DFT results

MgBaTe2 (space group Pnma, #62) by DFT-r2SCAN → formation enthalpy -1.56 eV atom⁻¹
Ni7Dy3B2 (space group P63/mmc, #194) by DFT-r2SCAN → formation enthalpy -0.52 eV atom⁻¹
IrOs3 (space group Pmmn, #59), (201) slab by DFT-r2SCAN → E_surf 3.49 J/m^2
KCd2AlO4 (space group I-42m) by DFT-r2SCAN → formation enthalpy -1.97 eV atom⁻¹